First-principles data

We ran revTPSS on Hf₃Os₂AuIn intermetallic in Cmmm, no. 65 and found that its D_calc is 16.01 g/cm³ and its DOS at the Fermi level is 0.42 per eV per atom.

When the sodium tantalum tungsten nitride Na₃Ta₃W₈N₁₆ in R3̄m, no. 166 is calculated with r2SCAN+rVV10, the D_calc is 11.55 g/cm³, the E_coh is 6.49 eV/atom and the DOS at the Fermi level is 0.184 per eV per atom.

When the lanthanum thorium tantalum nitride La₂ThTa₂N₆ in I4/mmm, no. 139 is calculated with r2SCAN meta-GGA, the D_calc is 9.65 g/cm³, the E_hull (compound itself excluded from the hull) is -15 meV atom⁻¹, the E_coh is 6.98 eV/atom and the DOS at the Fermi level is 0.32 per eV per atom.

We ran r2SCAN+U+rVV10 on TiGe2F8 in C2/c and found that its D_calc is 3.70 g/cm³.

We ran r2SCAN meta-GGA on TaNb₂Sn intermetallic in P4/nmm, no. 129 and found that its D_calc is 10.56 g/cm³, its E_hull (compound itself excluded from the hull) is 180 meV atom⁻¹, its E_coh is 6.02 eV/atom and its DOS at the Fermi level is 0.93 per eV per atom.

When Ag₂Hg₂SiSeS₄ in P2₁, no. 4 is calculated with r2SCAN meta-GGA, the D_calc is 5.98 g/cm³, the E_hull (compound itself excluded from the hull) is 16 meV atom⁻¹ and the E_coh is 2.93 eV/atom.

We ran r2SCAN meta-GGA on CsSc₆NiIr₅Al₂Te₂ in P4̄m2, no. 115 and found that its D_calc is 8.05 g/cm³, its E_hull (compound itself excluded from the hull) is 44 meV atom⁻¹, its E_coh is 5.62 eV/atom and its DOS at the Fermi level is 0.34 per eV per atom.

We ran r2SCAN meta-GGA on Sr3IrO6 in R-3c and found that its D_calc is 5.97 g/cm³, its E_hull (compound itself excluded from the hull) is 14 meV atom⁻¹ and its E_coh is 5.25 eV/atom.